Calculated properties

Bi1 S3 Sb1, freestanding sheet by MACE-MPA-0 (machine-learned potential) (remark: without LO-TO splitting) → ω_max(Γ) 302 cm-1
W2GeSi (space group P-6m2) by r2SCAN (remark: without LO-TO splitting) → ω_max(Γ) 431 cm-1